DFT results

Task: estimate the PBEsol result for the neutral V_Ca defect in CaIrO3 (Cmcm) (calculated in a cell of 30 atoms).
Answer: density of states within about 0.4 eV of the Fermi level 0.549 states/eV per atom

Q: What does PBE+D3(BJ) give for the Sb_Se defect (next to 3 Ta) in TaWS2Se2 (P3m1) (25% Sb doping)?
A: The density of states within about 0.4 eV of the Fermi level is 0.304 states/eV per atom.